DFT results

Lu₂SrS₂H₄ in I4/mmm, -0.5% uniaxial deformation along [100]; DFT-LDA; calculated band gap 0.00 eV